Simulation summary

- α-diarsenic tritelluride, interstitial Cl atom: DD-RSH-CAM (remark: this charge state isn't settled) distance from the Cl atom to its nearest neighbour, Te (charge +1) 2.47 Å, distance from the Cl atom to its nearest neighbour, Te (charge -1) 2.98 Å